DFT results

AgIn3P2Se2 (No. 115) / r2SCAN+rVV10 / theoretical density: 5.26 g/cm3 / energy relative to competing phases: 12 meV/atom / cohesive energy (E_coh): 3.37 eV atom⁻¹
FeCoB (No. 69) / r2SCAN+DMFT at 600 K with a fixed double counting / smaller of the magnetic-ion shares of the valence and conduction band edge states in DMFT, taken as 0 when no gap exists or a wide band sets it: 0.00 % / site-averaged persistent magnetic moment μ_Fe in DMFT: 0.97 μ_B
Zr3Tc2Zn(10-12) surface (No. 164) / r²SCAN / work function Φ: 4.2 eV
CaNdNiO4(101) surface (No. 107) / r²SCAN / γ_surf: 1.2 J/m²